DFT results

With RPBE//rev-vdW-DF2, we obtain for Ni4N (Pm-3m) (remark: not checked against measurements) a harmonic formation enthalpy at 298 K relative to solid Ni and gaseous N2 at 1 bar of 0.163 eV/atom.

With optB88-vdW//rev-vdW-DF2, we obtain for rhombohedral NiF3 (R-3) (remark: not checked against measurements; open d shells are described poorly without a U) a harmonic formation enthalpy at 298 K relative to solid Ni and gaseous F2 at 1 bar of -1.744 eV/atom.

Calculations on CdCl2-type NiCl2 (R-3m) with RPBE//rev-vdW-DF2 (remark: not checked against measurements; open d shells are described poorly without a U) yield a harmonic formation enthalpy at 298 K relative to solid Ni and gaseous Cl2 at 1 bar of -0.574 eV/atom.

With rev-vdW-DF2, we obtain for Zr3Al2 (P42/mnm) a heat of formation at 298 K from harmonic phonons of -0.398 eV/atom.

Calculations on orthorhombic TiB (Pnma) with RPBE//rev-vdW-DF2 (remark: not checked against measurements) yield a heat of formation at 298 K from harmonic phonons of -0.833 eV/atom.

Calculations on BiI3-type VI3 with RPBE//rev-vdW-DF2 (remark: not checked against measurements; open d shells are described poorly without a U) yield a harmonic formation enthalpy at 298 K relative to solid V and gaseous I2 at 1 bar of -0.483 eV/atom.

Calculations on orthorhombic Ru2Si3 (Pbcn) with RPBE//rev-vdW-DF2 yield a heat of formation at 298 K from harmonic phonons of -0.596 eV/atom.

With rev-vdW-DF2, we obtain for β′-MoO3 (remark: not checked against measurements) a harmonic formation enthalpy at 298 K relative to solid Mo and gaseous O2 at 1 bar of -2.027 eV/atom.